Na2ThF6 [P-62m], (10-10)-oriented surface, 15.6-Å-thick slab by HSE => ionization energy 9.35 eV
Mg2CdHg2S2Te3 [Cm], (010) surface, 6.5 Å film by GGA-PBE => ionization energy 5.48 eV